Calculated properties

CsMnTiBr6 (P312) / r2SCAN+U+rVV10 / crystal density: 3.65 g cm⁻³
triclinic TcCoSr₂O₆ (No. 2) / r2SCAN+U / heat of formation: -2.3 eV/atom